| Crystal | Symmetry | System | Functional | Result |
|---|---|---|---|---|
| Al1 As1 In1 P1 | No. 8 | neutral In-on-Al antisite (next to 1 As and 3 P), 36-atom supercell, referenced to the pure elements | r2SCAN | ΔEf 0.60 eV |
| Br4 Cl2 Ir1 K2 (001) | No. 12 | film 11.7 angstroms in thickness | r2SCAN | average nearest-neighbor distance 2.598 Å; z_max − z_min of the slab's atomic positions 8.825 Å; shortest interatomic distance 2.318 Å |
| Ca2 Mg1 Sr2 Zn3 | No. 69 | - | MACE-MPA-0 (machine-learned potential) | cell volume per atom 29.2 Å³ per atom |
| Ba5 Sr4 | No. 139 | - | PBEsol | ΔHf 0.00 eV/atom |